Simulation summary

| crystal | space group | case | theory | remark | result |
|---|---|---|---|---|---|
| bare IrO2(110) | - | surface Ir atom (bonded to 5 O; 1.3 Å below the surface's top heavy atom; one of 6 alike) | PBEsol ΔSCF on r2SCAN+rVV10 geometries | its lab check passed, but had no case like this; the thin slab distorts | Ir 4f7/2 BE shift from the substrate signal -0.63 eV |
| arsenic substituted for one ruthenium atom 2.2 Å beneath the CsCl-type RuSi(110) surface terminated by both ruthenium and silicon | - | - | RPBE on rescaled rev-vdW-DF2 geometries | the same calculation in rev-vdW-DF2 missed its lab check on pure metals; metastable, as a structure with a displaced host atom lies lower | substitution energy E_sub with AsH₃ gas minus 3/2 H₂ as the As reservoir and solid Ru as the Ru reservoir 3.26 eV; energy change on moving the impurity to this site from an equivalent site 4.2 Å below the surface -0.68 eV |
| amorphous gallium-zinc oxide (1:1 Ga:Zn) | - | O atom (neighbours Ga at 1.85 Å (which has 4 O), Ga at 1.86 Å (4 O), Ga at 1.88 Å (4 O); H at 2.22 Å; 2.22 Å from the defect) at interstitial H (charge 0; as H on metal; nearest metals Zn at 1.8 Å, Ga at 2.6 Å, Ga at 2.7 Å, Ga at 2.8 Å and Ga at 2.9 Å) | LAK on r2SCAN geometries | a learned potential made the glass; this form is never the stable one in HSE06 | ¹⁷O isotropic hyperfine coupling constant -34.6 MHz; principal ¹⁷O hyperfine coupling constant of smallest magnitude -22.8 MHz; principal value of A(¹⁷O) with the second-largest magnitude -22.9 MHz; ¹⁷O HFC tensor principal value of greatest magnitude -58.1 MHz |
| bcc Mo(211) after random deposition of 8.2 N atoms/nm² and subsequent annealing | - | mean of 2 samples, 146 Å² surface cell | r2SCAN + Boltzmann transport | this method missed its lab check | surface diffuseness 1 − p (0 = fully specular) 0.756; surface-scattering contribution to the resistivity–thickness product per surface, thick-film limit, averaged over current directions 8.68 μΩ cm nm; dρ/d(1/t) per surface in the thick-film limit, J ∥ [11̄1̄] 7.66 μΩ cm nm; dρ/d(1/t) per surface in the thick-film limit, J ∥ [011̄] 9.69 μΩ cm nm |
| the gas-phase dissociative electron attachment e⁻ + SiMe3(OH) → SiMe3 + OH⁻ | - | - | PBE0-D3(BJ)//ωB97X-D3(BJ) | not checked against measurements | thermodynamic threshold energy at 0 K 3.77 eV |
| missing O atom near the interface of Al₂O₃ with 4H-SiC(0001) | - | 1.8 Å into the amorphous Al2O3 from interface 2, the C face, (000-1), of 4H-SiC against Al2O3, at a site bonded to 3 Al | hybrid DFT (HSE06) | one site in one model; not converged with the cell's size; this method missed its lab check | U_eff = E(q+1) + E(q−1) − 2E(q) at q = -1 0.48 eV |
| amorphous InGaZnO4 (cooled at 270 K/ps) | - | O atom (bonded to 1 In and 2 Ga; 3.05 Å from the defect) at an O vacancy holding one H (charge -1; as H on metal; the missing O was bonded to 1 In, 1 Ga and 2 Zn; nearest metals Zn at 1.8 Å, In at 2.0 Å, Ga at 2.2 Å, Zn at 2.3 Å and In at 3.4 Å) | LAK on r2SCAN geometries | such values missed their lab check; a learned potential made the glass; it may ionize in a larger cell; metals trap two of the electrons, and in HSE06 such forms are almost never as stable as charge +1; includes a lasting rearrangement of the glass | ¹⁷O quadrupole coupling C_Q (eQV_zz/h) 4.48 MHz |
| bare ruthenium(0001) | - | full inhibitor layer of hexamethyldisilazane (bound by SiMe3(NHSiMe3) → Si2C6H18N* + ½ H2), 1.57 nm² cell, 1.9 molecules per nm² | r2SCAN+rVV10 | - | maximum pinhole diameter after loss of the most weakly bound molecule 4.9 Å; A_vdW/A_surface, with A_vdW the area covered by the molecules' van der Waals spheres 0.91; diameter of the widest gap between adsorbed molecules 1.9 Å; mean height of the topmost atoms of the molecules above the surface 6.5 Å |
| amorphous 2:1:3 indium-gallium-zinc oxide | - | O atom (bonded to 3 Zn; 4.00 Å from the defect) at an O vacancy holding two H (charge +2; as one H on metal and a hydroxyl; the missing O was bonded to 1 In and 3 Zn; nearest metals Zn at 1.7 Å, Zn at 2.2 Å, Zn at 2.2 Å, In at 2.5 Å and Zn at 3.0 Å) | DFT (r2SCAN) | not checked against measurements; a learned potential made the glass; without the cell's charged background, about 0.2 eV higher per unit of positive charge; with the core hole its sign may differ | O 1s binding energy shift in the initial-state approximation, relative to the O mean in the pristine film -0.18 eV; initial-state ΔBE(O 1s) vs. the same atom without the defect -0.03 eV |
| perovskite-type CaTiO₃ with 2 La and 1 vacancy, both on the Ca sublattice, per 8 formula units | - | lowest arrangement found, stress-free, space group Pmm2, pseudocubic axes a ≤ b ≤ c | DFT-LDA | not checked against measurements | lattice parameter a 3.778 Å; b-axis length 3.790 Å; unit cell parameter c 3.825 Å; V_cell/Z 54.78 Å^3 |
| (100) face of β-ZrF₄ | - | reaction Zr* + F* + Hhfac(g) → Zr(hfac)* + HF(g) at a top Zr atom (originally bonded to 6 F), 1.54 nm² cell | ωB97M-V//r2SCAN+rVV10 | not checked against measurements | ΔE_rxn for the ligand-uptake step -0.74 eV |
| H₂S* on m-ZrO₂(001) fluorinated with 7.5 bridging F per nm² | - | coverage 0.93 per nm², intact | rev-vdW-DF2//r2SCAN+rVV10 | not checked against measurements | E_slab+ads − E_slab − E_ads,free -0.77 eV |
| the aqueous conversion of [Zn(H2NSO3)(H2O)5]⁺ (octahedral, singlet, ligand bound by 1 amide N) to [Zn(H2NSO3)(H2O)4]⁺ (trigonal bipyramidal, singlet, ligand bound by 1 amide N) | - | balanced by liquid water; ligand, in any protonation state: sulfamate | LC-ωPBE-D3(BJ)/SMD//B3LYP-D4 with no outer waters | not checked against measurements | standard ΔG at 25 °C 9.0 kJ mol⁻¹ |
| ligand redistribution GaF₃(g) + Zn(C₂H₅)₂(g) → Ga(C₂H₅)F₂(g) + Zn(C₂H₅)F(g) | - | - | ωB97X-D3(BJ) | - | Ga-C distance (new bond, first product) 1.94 Å; Mayer bond order of the new Ga-C bond in the first product 1.06; q_Ga (Hirshfeld, product 1) 0.67 e; Zn-F distance (new bond, second product) 1.76 Å; Mayer bond order of the new Zn-F bond in the second product 0.79; Hirshfeld atomic charge of Zn in the second reaction product 0.56 e |
| the first transition state in the aqueous cleavage of the Si-O bond of Si(OH)2F-OSiH3 (a cluster model of SiO2) by H2O2 (keeping its O-O bond) | - | 3 further explicit waters, etchant at 1 mol/L, associative path; at this point: Si-O forms and H transfer | ωB97M-V/SMD//B3LYP-D4 | - | Wiberg bond index of the Si–O bond to the leaving group 0.69; IAO charge on the central Si atom 1.92 e; IAO atomic charge on the departing O atom -1.02 e; Wiberg bond order of the Si–O bond being formed 0.36 |
| SH⁻ formation from Nb(SH)₂ by gas-phase DEA with loss of neutral Nb(SH) | - | - | PBE0-D3(BJ)//ωB97X-D3(BJ) | not checked against measurements | thermodynamic threshold energy at 0 K 1.45 eV |
| vacancy-compensated Ba-doped HfO₂ (monoclinic, P21/c) with 9.38% Ba on cation sites and 4.69% vacancies on O sites | - | stress-free, one quasi-random Hf29Ba3O61 cell | DFT (r2SCAN) | - | mean static dielectric constant at fixed strain 19.0; minimum principal value of the static relative permittivity tensor at fixed strain 16.0; intermediate principal clamped static permittivity ε^S 19.7; largest principal static dielectric constant at fixed strain 21.4 |
| N on O's site in amorphous Ga-Zn oxide (Ga:Zn = 5:1) | - | at an O site originally bonded to Ga at 1.83 Å, Ga at 1.84 Å, Ga at 1.92 Å | hybrid DFT (HSE06) | a learned potential made the glass; not checked against measurements, and a related check on crystals missed; the RPA puts such levels lower in energy; one site in one model | (1+/1-) level's depth below the conduction band minimum 2.01 eV |
| CCCC on Rh(111) | - | - | r2SCAN+rVV10//rev-vdW-DF2 | the same calculation in rev-vdW-DF2 missed its lab check; the slab's lower magnetic state isn't used | E_form using CH₄ gas and H₂ gas as references 7.35 eV |
| a Ga dangling bond (backed by two Sb and one O) near the interface of Al2O3 on Ga-terminated GaSb(001) | - | 0.2 Å into the GaSb from interface 1, the upper cation-terminated (001) face of GaSb against Al2O3, total charge 0, reaction: Ga• + H2 → Ga-H + H | DFT (r2SCAN) | one path at one site in one model; the released atom ends up bonded, not free; the products have a lower arrangement; not checked against measurements | energy of the reaction-path end point relative to the neutral dangling bond and H₂ at infinite separation 0.66 eV |
| gas-phase dissociative electron attachment e⁻ + SnMe3(tBu) → SnMe3 + tBu⁻ | - | - | r2SCAN-D4//ωB97X-D3(BJ) | not checked against measurements | thermodynamic threshold energy at 0 K 2.45 eV |
| CHCC on Co(0001) | - | - | optB88-vdW//rev-vdW-DF2 | the same calculation in rev-vdW-DF2 missed its lab check | E_form using CH₄ gas and H₂ gas as references 4.39 eV |
| hydroxylated monoclinic HfO2(-111), with 2.3 terminal OH and 2.3 bridging OH per nm² | - | C atom (in C12H14Hf; bonded to 3 H and C; 1.1 Å above the adsorbate-free surface's top heavy atom) of the adsorbed product of the step O-H* + O-Hf(MeCp)2(OMe)* → (O)2Hf(MeCp)2* + MeOH (earlier: Hf(MeCp)2Me(OMe) binds at O-H and loses Me as CH4), coverage 0.76 per nm² | r2SCAN+rVV10 | the product may have lower forms | shortest C-H bond distance 1.09 Å; d_max(C–H) 1.10 Å; bonded C–C distance 1.49 Å |
| gas-phase reaction GeF4(thf) → GeF4 + THF | - | thf: tetrahydrofuran | a collision-limit estimate on r2SCAN-D4//PBE0-D3(BJ) | not checked against measurements | log10(k∞,max/s⁻¹) at 200 °C 11.3; log10(k∞,max/s⁻¹) at 300 °C 12.4 |
| amorphous Ta₂O₅ with 4.7×10¹⁴ OH/cm² | - | reaction C4H9S* + H2O → BuSH + OH* at a full inhibitor layer of butanethiol (bound by BuSH + OH* → C4H9S* + H2O; 3.1 per nm²), 1.27 nm² cell | r2SCAN+rVV10 | this method missed its lab check on layers' densities and losses; one patch of a glass that a learned potential made; the slab has a lower form | transition-state energy relative to the adsorbed state 0.61 eV; ΔE‡ relative to the separated reactants -0.30 eV; reaction energy with the products still adsorbed, referenced to the separated reactants -0.76 eV; net reaction energy with reactants and products at infinite separation 0.08 eV; energy cost of desorbing the volatile by-product 0.83 eV |
| monoclinic As₂Se₃ (arsenic triselenide) | C2/m | Cl-on-Se substitution, on the 4i site with 3 As neighbours at a mean 2.62 Å | r2SCAN+rVV10 with HSE06 band edges | this method missed its lab check | (1+/1-) level relative to the valence band maximum 0.75 eV; (1+/1-) level's depth below the conduction band minimum 0.31 eV |
| cation-codoped polar orthorhombic HfO₂ containing Al (12.5% of cation sites) and Ta (12.5% of cation sites) | - | stress-free, one quasi-random Hf24Al4Ta4O64 cell | r2SCAN+rVV10 | - | mass density 9.767 g/cm³; effective infrared-active mode frequency 293 1/cm |
| bare TiSi₂(001) in the C54 phase | - | reaction [C6H6N]* + Hf(NMe2)4 → NMe2* + [C6H6N]Hf(NMe2)3 (Hf(NMe2)4 = tetrakis(dimethylamido)hafnium) at a full inhibitor layer of aniline (bound by aniline → C6H6N* + H*; 4.5 per nm²), 1.57 nm² cell | optB88-vdW//r2SCAN+rVV10 | not checked against measurements; a surface atom is drawn up, over an unknown barrier; an inhibitor lifts off the surface, over an unknown barrier; from a constrained structure, not a true saddle; the slab has a lower form | ΔE‡ relative to the separated reactants 3.74 eV; transition-state energy relative to the adsorbed state 4.57 eV |
| the reaction Co(acac)3* → Co(CH3C(O)CHC(CH2)O)(acac)2* + H* on Al/Co-terminated CoAl(110) | - | acac: acetylacetonate | RPBE//rev-vdW-DF2 | the reactant is unbound in this method, so this means little | reaction barrier measured from the adsorbed reactant 0.34 eV |
| Sc-doped tetragonal (P42/nmc) ZrO₂ with Sc on 12.5% of cation sites and compensating vacancies on 3.12% of O sites | - | stress-free, one quasi-random Zr28Sc4O62 cell | r2SCAN+rVV10 | - | effective coordination number around Sc 6.3; mean interatomic distance from Sc to its bonded neighbors 2.152 Å; effective coordination number around Zr 6.9; mean interatomic distance from Zr to its bonded neighbors 2.159 Å; effective coordination number around O 3.5; mean interatomic distance from O to its bonded neighbors 2.159 Å |
| Ti-doped antipolar orthorhombic Pbca ZrO₂ with 6.25% of the cation sites occupied by Ti | - | clamped to the polar phase's (111) plane at +2% biaxial strain, in its own lowest orientation, one quasi-random Zr30Ti2O64 cell | DFT-LDA | not checked against measurements | short lattice constant of the pseudocubic cell 5.017 Å; intermediate edge length of the pseudocubic cell 5.052 Å; length of the longest pseudocubic cell edge 5.239 Å |
| zinc blende aluminum antimonide | - | Ni interstitial, neutral, 1e20 defects/cm³ | r2SCAN + T-matrix and Boltzmann transport | this method missed its lab check | mode-averaged phonon-defect scattering rate at ν = 0.5 THz 0.034 ns⁻¹; mode-averaged phonon-defect scattering rate at ν = 1 THz 0.94 ns⁻¹; mode-averaged phonon-defect scattering rate at ν = 1.5 THz 18 ns⁻¹; mode-averaged phonon-defect scattering rate at ν = 2 THz 58 ns⁻¹; mode-averaged phonon-defect scattering rate at ν = 3 THz 52 ns⁻¹ |